Within PBEsol, Ru migration by the interstitial mechanism in HfO2 (Pca21) (path: the lowest for long-range travel along one line, charge +2) (remark: not checked against measurements) is found to have an E<sub>mig</sub> of 3.67 eV.
A C atom (bonded to 3 H and Si; one of 6 alike) of intact adsorbed SiMe3(NHSiMe3) on clean Ru(0001) (coverage 0.99 per nm²) was studied in r²SCAN on r²SCAN+rVV10 geometries (remark: at best metastable, as a reacted form is lower; the hole is probably overscreened in this small cell; a charge-transfer final state, so the main line may lie higher), where its Bader atomic charge q(C) in the core-hole final state, hole charge counted equals -1.40 e and its Bader electrons gained by the adsorbate upon core-hole creation (overestimates the charge transfer) equals 0.49.